Simulation summary

Calculations on the reaction H2O* + O* → 2 OH* on Si-terminated C49-TiSi2(021) (axes a < c < b) with RPBE//rev-vdW-DF2 (remark: not checked against measurements) yield a reaction energy with each species adsorbed separately of -0.91 eV.

Calculations on the H-transfer step from adsorbed CHCOH to the Ru(10-15) surface, CHCOH* → CCOH* + H* with optB88-vdW//rev-vdW-DF2 (remark: not checked against measurements) yield a reaction energy with each species adsorbed separately of -0.49 eV.